Simulation summary

Crystal; Space group; Case; Theory; Remark; Result
cesium copper arsenide (CsCuAs); No. 12; ε_biax = -1.5% in the (100) plane; HSE; -; cell volume per atom 31.5 Å³ per atom
BaHfO₈Sb₂; No. 12; ε_biax = -1.5% in the (001) plane; r²SCAN; doubtful; hole effective mass (harmonic mean over directions) 2.989 m₀